Simulation summary

With r2SCAN+U shifted to the HSE06 gap, we obtain for CaFeF5 (space group C2/c, No. 15) an onset of direct absorption at 1 per μm of 5.75 eV, a theoretical onset above band gap of 0.77 eV, an onset of direct absorption at 10 per μm of 6.18 eV, a direct absorption at 589 nm of 0.00 per μm and an efficiency of an ideal solar cell 0.5 μm thick by direct absorption of 0.0 %.

Calculations on ScZrTaO6 (space group P42nm, No. 102) with r2SCAN shifted to the HSE06 gap yield an onset of direct absorption at 1 per μm of 5.54 eV, a theoretical onset above band gap of 0.61 eV, an onset of direct absorption at 10 per μm of 5.58 eV, a direct absorption at 589 nm of 0.00 per μm and an efficiency of an ideal solar cell 0.5 μm thick by direct absorption of 0.0 %.

With r2SCAN shifted to the HSE06 gap+SOC, we obtain for bismuth metaphosphate (BiP3O9) (space group P21/c, No. 14) an onset of direct absorption at 1 per μm of 5.16 eV, a theoretical onset above band gap of 0.03 eV, an onset of direct absorption at 10 per μm of 5.32 eV, a direct absorption at 589 nm of 0.00 per μm and an efficiency of an ideal solar cell 0.5 μm thick by direct absorption of 0.0 %.

With r2SCAN+rVV10 shifted to the HSE06 gap, we obtain for Rb2Na2ThS4 (space group C2/m) an onset of direct absorption at 1 per μm of 3.85 eV, a theoretical onset above band gap of 0.27 eV, an onset of direct absorption at 10 per μm of 4.19 eV, a direct absorption at 589 nm of 0.00 per μm and an efficiency of an ideal solar cell 0.5 μm thick by direct absorption of 0.3 %.

Calculations on KLi2SbI6 (space group R-3, No. 148) with r2SCAN shifted to the HSE06 gap+SOC yield an onset of direct absorption at 1 per μm of 3.05 eV, a theoretical onset above band gap of 0.07 eV, an onset of direct absorption at 10 per μm of 3.05 eV, a direct absorption at 589 nm of 0.00 per μm and an efficiency of an ideal solar cell 0.5 μm thick by direct absorption of 3.9 %.

Calculations on titanium niobate (TiNb2O7) (space group Cm, No. 8) with r2SCAN shifted to the HSE06 gap yield an onset of direct absorption at 1 per μm of 4.00 eV, a theoretical onset above band gap of 0.48 eV, an onset of direct absorption at 10 per μm of 4.51 eV, a direct absorption at 589 nm of 0.00 per μm and an efficiency of an ideal solar cell 0.5 μm thick by direct absorption of 0.1 %.

With r2SCAN shifted to the HSE06 gap, we obtain for BaIn2ZrF8 (space group P2/m) an onset of direct absorption at 1 per μm of 3.82 eV, a theoretical onset above band gap of 0.75 eV, an onset of direct absorption at 10 per μm of 4.01 eV, a direct absorption at 589 nm of 0.00 per μm and an efficiency of an ideal solar cell 0.5 μm thick by direct absorption of 0.5 %.

With r2SCAN+rVV10 shifted to the HSE06 gap, we obtain for RbNa2LaCl6 (space group R3, No. 146) an onset of direct absorption at 1 per μm of 6.74 eV, a theoretical onset above band gap of 0.06 eV, an onset of direct absorption at 10 per μm of 6.82 eV, a direct absorption at 589 nm of 0.00 per μm and an efficiency of an ideal solar cell 0.5 μm thick by direct absorption of 0.0 %.